DFT results

near-interface V_Ga for SiO₂ on polar-face Al₀.₂₅Ga₀.₇₅N, distance into Al₀.₂₅Ga₀.₇₅N from interface 1 of 3.2 Å, interface 1 being the metal-polar (0001) face of Al₀.₂₅Ga₀.₇₅N against SiO₂, neighbours 4 N | r2SCAN (remark: one site in one model; a broken-symmetry spin state; the same calculation in HSE06 missed its lab check) | effective correlation energy U (charge 0): 0.79 eV